| formula | symmetry | system | theory | remark | result |
|---|---|---|---|---|---|
| CrMnAl | I4mm | - | r2SCAN meta-GGA | - | density of states within about 0.4 eV of the Fermi level 0.589 states/eV per atom |
| La3TiBi5 | P63/mcm | substitutional K on the La site (K_La), 1 in every 12 substituted | DFT (PBEsol) | doubtful | density of states within about 0.4 eV of the Fermi level 0.427 states/eV per atom |
| FeCo3 | R-3m | neutral vacancy on the Co sublattice (V_Co) (next to 12 Co), 36-atom host supercell | BEEF-vdW | - | density of states within about 0.4 eV of the Fermi level 1.119 states/eV per atom; spin polarisation near the Fermi level -58.00 %; net spin moment of the cell 64.82 μB; largest spin moment on one atom 2.424 μB |
| La2Pt2In | P4/mbm | substitutional Ga on the In site (Ga_In), 1 in every 6 substituted | DFT (PBEsol) | - | density of states within about 0.4 eV of the Fermi level 0.620 states/eV per atom |
| Sr6Mg2N | Fm-3m | neutral Sr-on-Mg antisite, 36-atom cell | r2SCAN+SOC | - | density of states within about 0.4 eV of the Fermi level 0.890 states/eV per atom |
| RhSi2 | Cmce | neutral Rh vacancy, 48-atom cell | HSE06 hybrid DFT | - | density of states within about 0.4 eV of the Fermi level 0.247 states/eV per atom |
| PtNb2S4Se2 | C2/m | - | optB88-vdW | - | density of states within about 0.4 eV of the Fermi level 0.171 states/eV per atom |
| Nb2TaMo6 | C2/m | - | r2SCAN+D3(BJ) | - | density of states within about 0.4 eV of the Fermi level 0.512 states/eV per atom |
| CuAuO2 | P63/mmc | - | LDA+U | - | density of states within about 0.4 eV of the Fermi level 0.798 states/eV per atom; largest spin moment on one atom 0.001 μB |
| Sr3Pd7In2 | C2/m | - | HISS | - | density of states within about 0.4 eV of the Fermi level 0.337 states/eV per atom |
| α-NbPd3 | - | substitutional Ga on the Nb site (Ga_Nb), 1 in every 9 substituted | HISS | - | density of states within about 0.4 eV of the Fermi level 0.317 states/eV per atom |
| ordered CuSnAs0.5PSb0.5 | C2 | - | r2SCAN meta-GGA | - | density of states within about 0.4 eV of the Fermi level 0.408 states/eV per atom; energy of mixing from Cu2Sn2P3Sb and Cu2Sn2As3Sb in the C2 structure -0.377 meV/atom |
| Sc3Hf5N8 | R-3m | - | HSE06 hybrid DFT | - | density of states within about 0.4 eV of the Fermi level 0.215 states/eV per atom |
| Nb2In | I4/mmm | - | HSE06 hybrid DFT | - | density of states within about 0.4 eV of the Fermi level 0.597 states/eV per atom |
| Mg4Au5Cu | P4/mmm | Mn substituting for Mg (14-fold site), 12.5% Mn | SOGGA | - | density of states within about 0.4 eV of the Fermi level 0.309 states/eV per atom; spin polarisation near the Fermi level -11.03 %; net spin moment of the cell 4.128 μB; largest spin moment on one atom 3.890 μB |
| Sc4Ga2CN | P-3m1 | neutral vacancy on the Sc sublattice (V_Sc) (next to 3 C), 32-atom host supercell | DFT (PBEsol) | - | density of states within about 0.4 eV of the Fermi level 0.627 states/eV per atom |